Calculated properties

r2SCAN+rVV10 with HSE06 band edges gives Fm-3m Ni(100) on Cmc21 Bi2SiO5(100) (remark: this method failed a lab check: a barrier's change between two metals on one substrate) an electron barrier of 1.23 eV.